Calculated properties

Q: What does r²SCAN with HSE06 band edges give for Be vacancy in ZnBe3Te4 [P-43m] (in the growth that favours it most)?
A: The formation energy in the +2 charge state with the Fermi level at the valence band maximum is 2.56 eV, the formation energy in the +1 charge state with the Fermi level at the valence band maximum is 2.28 eV, the formation energy in the 0 charge state with the Fermi level at the valence band maximum is 1.62 eV, the formation energy in the -1 charge state with the Fermi level at the valence band maximum is 2.04 eV and the formation energy in the -2 charge state with the Fermi level at the valence band maximum is 2.86 eV.

Q: What does HSE06 give for orthorhombic Ca2PO3N (100) [Pnma] (outermost layer CaN, subsurface half a plane of O, P and Ca, from the bulk band edges)?
A: The E_vac − E_VBM is 5.87 eV.

Q: What does r2SCAN give for tetragonal Ag2MnGeS4 (110) [I-4] (outermost layer half a plane of AgMn, subsurface S, from the bulk band edges)?
A: The electron affinity is 4.78 eV.

Q: What does r2SCAN give for a dilute Ta solute in YPd2Ge2 [I4/mmm] (remark: it replaces Pd; with a chemical potential of -0.97 eV for the replaced atom)?
A: The E_sol relative to the pure solute element is 0.32 eV.

Task: estimate the r2SCAN result for the neutral Zn vacancy (VZn) in wurtzite-stannite copper zinc silicon selenide (Zn-rich limit).
Answer: ΔEf without atomic relaxation 1.76 eV and change in net magnetic moment 0.0 Bohr magnetons

Q: What does r²SCAN+rVV10 give for a neutral S vacancy in 1T-Ta2CS2 [P-3m1] (S-rich)?
A: The ΔEf without atomic relaxation is 3.00 eV and the change in net magnetic moment is 0.0 Bohr magnetons.

Task: estimate the r2SCAN result for cubic Sr2Ir (331) [Fm-3m] (outermost layer Sr, subsurface Ir).
Answer: E_surf 0.61 J/m2

Task: estimate the r²SCAN with HSE06 band edges result for Sn on In's site in LiInMo3O8 [P3m1] (remark: further charges may be stable).
Answer: number of singly occupied orbitals in the +1 charge state 0.00 and number of singly occupied orbitals in the 0 charge state 1

Task: estimate the HSE06 result for the In vacancy complexed with S at the P position (VIn–SP) in indium(III) phosphide (InP) (remark: S_P–v_In(+1) can rearrange into a lower defect; S_P–v_In can rearrange into a lower defect; shallow levels aren't counted).
Answer: highest stable charge state q_max 1 e

Task: estimate the r2SCAN result for hexagonal CaZnSn (10-12) [P6_3mc] (outermost layer Zn, subsurface Sn and 2 Ca and, on the other side, outermost layer Sn, subsurface Zn and 2 Ca).
Answer: average surface energy 0.85 J/m2 and average tensile surface stress (τ11 + τ22)/2 0.6 N/m

Task: estimate the r²SCAN with HSE06 band edges result for N at the O position (NO) in trigonal MgZn7O8 [P3m1] (Wyckoff site 1b, x = 1/3, y = 2/3, z = 0.88) (remark: further charges may be stable).
Answer: zero-phonon line for hole capture in charge state -1 1.72 eV, Franck-Condon shift dFC for capture of a hole by a center of charge -1 0.45 eV, mean phonon energy ħω for hole capture at q = -1 46 meV, lower bound on the Huang–Rhys factor S for hole capture in charge state -1 9.9, classical NMP hole-capture barrier (initial charge state -1) 0.88 eV and emission peak energy for radiative hole capture in charge state -1 1.26 eV

Q: What does r2SCAN give for monoclinic Ti2VC2 (001) [C2/m] (outermost layer V, subsurface TiC)?
A: The E_surf is 2.53 J/m2.